Calculated properties

r²SCAN gives the (101) surface plane of Mo2V2C3 (space group C2/m) a γ_surf of 2.02 J/m2. r²SCAN gives Fe3Co4 (space group I4/mmm) an E_form of the lowest-energy stoichiometric antisite pair of 0.43 eV. HSE06 predicts that W5La36AsO72 (space group P-1) has a computed E_gap of 0.87 eV. r²SCAN+D4 gives Zr3Te2 (space group I4/mmm) a volume per atom of 26.0 Å3/atom. HSE06+D3 predicts that InCuGeS4 (space group I-4) has an E_f of -0.53 eV/atom. GGA-PBEsol gives diniobium carbide (Nb2C) (space group P-3m1) an incompressibility of 232 GPa. HSE06+D3 gives Pb2Sb2Te4S (space group P-3m1) a computed Eg^dir of 0.40 eV, a computed band gap in the presence of spin-orbit coupling of 0.21 eV, a crystal density of 7.47 g cm⁻³ and an E_compound − E_competing phases of 15 meV atom⁻¹. r²SCAN predicts that the (10-14) surface of DyGa3 (space group R-3m) has a γ_surf of 1.04 J/m2. r²SCAN+rVV10 gives Lu4Hf3O12 (space group P-1) an E_f of -3.91 eV/atom. r²SCAN predicts that Al10Pd2La (space group Fmmm) has a crystal density of 4.63 g cm⁻³, an E_compound − E_competing phases of 60 meV atom⁻¹, a crystal binding energy relative to isolated atoms of 4.13 eV/atom and an electronic density of states at the Fermi level N(EF) of 0.36 per eV per atom. r²SCAN+U gives Ni2Li3SbO6 (space group C2/m) (elements: metals) an E_form of the lowest-energy stoichiometric antisite pair of 0.44 eV. r²SCAN gives YGe64 (space group P-43m) an E_f of 0.03 eV/atom. r²SCAN gives the (311) surface plane of SnZnMg (space group F-43m) a γ_surf of 0.85 J/m2. r²SCAN+rVV10 gives the (101) surface of ErBiO3 (space group Ibca) a γ_surf of 0.93 J/m2. optB88-vdW predicts that LaLiSb (space group P4/nmm) has a crystal density of 5.71 g cm⁻³, an E_compound − E_competing phases of -16 meV atom⁻¹ and an electronic density of states at the Fermi level N(EF) of 0.52 per eV per atom. r²SCAN predicts that RuNiS4 (space group P2_1/c) has an E_f of -0.55 eV/atom. r²SCAN gives ScTaC (space group P-3m1) a computed E_gap of 0.00 eV. r²SCAN predicts that TaTi4C4 (space group I4/m) has a Wulff shape elongation of 1, a flatness of the Wulff polyhedron of 1.14, an area fraction of the dominant facet family in the Wulff shape of 62.7 %, a mean specific surface energy of the Wulff polyhedron of 2.04 J/m2, an energy of formation of a 5 nm nanocrystal of -0.681 eV/atom and a sphericity Ψ of the equilibrium particle shape of 0.82. band alignment (HSE06, as a correction to r²SCAN) predicts that the (010) surface of wolframite-type ScNbO4 (space group P2/c) has a HSE06 conduction band offset relative to GaN of 0.36 eV, an Ev(GaN) − Ev at the HSE06 level of 1.65 eV and a limiting energy barrier from GaN at the lowest-energy facet with the HSE06 hybrid functional of 0.36 eV. HSE06 predicts that Ta2NdO6F (space group Imma) (remark: 4f levels left out) has a computed Eg^dir of 4.98 eV and a computed band gap in the presence of spin-orbit coupling of 4.66 eV. r²SCAN predicts that Ta2ZrN (space group P4/nmm) has a Wulff shape elongation of 1, a flatness of the Wulff polyhedron of 1.13, an area fraction of the dominant facet family in the Wulff shape of 31 %, a mean specific surface energy of the Wulff polyhedron of 2.276 J/m2, an energy of formation of a 5 nm nanocrystal of -0.656 eV/atom and a sphericity Ψ of the equilibrium particle shape of 0.91. RPBE predicts that the (001) surface plane of Au2PdHf (space group Pmmn) (remark: on (001), O next to Hf, H to Hf and Pd) has an activation barrier Ea for dissociating gaseous H2O on the surface, calculated with the RPBE functional of 0.22 eV, a dissociation barrier of adsorbed H2O (RPBE) of 0.61 eV and a DFT-RPBE transition state energy for dissociative chemisorption of H2O of 0.22 eV. r²SCAN gives Hf2Te (space group C2/m) a total magnetic moment per atom of 0.00 μB/atom. r²SCAN+rVV10 predicts that WBaO3 (space group Pm-3m) has a largest atomic magnetic moment of 0.57 Bohr magnetons, a magnetic polarization J of 0.00 T, an absolute value of the spin polarization at EF of 0.00 % and an energy by which FM order is favored over the best competing order of -15.2 meV per magnetic atom. r²SCAN gives WTi15Pb16O48 (space group I4mm) a crystal density of 7.95 g cm⁻³, an E_compound − E_competing phases of 20 meV atom⁻¹, a crystal binding energy relative to isolated atoms of 5.73 eV/atom and an electronic density of states at the Fermi level N(EF) of 0.07 per eV per atom. r²SCAN gives Zn6GeSi2Se12 (space group I-42m) a shear modulus of 24 GPa and an E of 61 GPa. r²SCAN gives Ni5Fe2 (space group C2/c) an E_f of -0.05 eV/atom. r²SCAN+rVV10 gives the (102) surface of Ag2HgSiTe4 (space group I-42m) a γ_surf of 0.37 J/m2. r²SCAN predicts that Ni5V4 (space group I4/mmm) has a crystal density of 7.91 g cm⁻³, an E_compound − E_competing phases of 85 meV atom⁻¹, a crystal binding energy relative to isolated atoms of 4.79 eV/atom and an electronic density of states at the Fermi level N(EF) of 0.98 per eV per atom. r²SCAN gives the (010) surface plane of IrLiO3 (space group Cmcm) (remark: perhaps lowered by a distortion) a γ_surf of 0.61 J/m2. r²SCAN predicts that NaNdO2 (space group I41/amd) has an incompressibility of 93 GPa. r²SCAN gives SnAg2Ba2 (space group C2/c) an E_f of -0.49 eV/atom.